| crystal | space group | method | plasma frequency ωp [eV] | rms electron group velocity at EF [×10⁵ m/s] | product of resistivity and mean free path [×10⁻¹⁶ Ω m²] | ħω_p,min [eV] | plasma frequency along the direction where it is highest [eV] | best-axis ρλ [×10⁻¹⁶ Ω m²] |
|---|---|---|---|---|---|---|---|---|
| Mg₂Ag₇ | Cmcm, No. 63 | r2SCAN meta-GGA | 7.35 | 11.6 | 11.2 | 7.16 | 7.54 | 10.8 |
| Sr₂PtGa₄Sn₂ | I4/mmm, No. 139 | r2SCAN meta-GGA | 4.17 | 7.19 | 21.7 | 4.11 | 4.28 | 20.1 |
| La₄P₃Te | P6₃/mmc, No. 194 | r2SCAN+rVV10 | 2.46 | 5.26 | 44.5 | 0.80 | 2.96 | 31.5 |
| Ti₆RuSn₂ | P6̄2m, No. 189 | r2SCAN meta-GGA | 2.27 | 1.89 | 19.9 | 1.44 | 3.36 | 10.1 |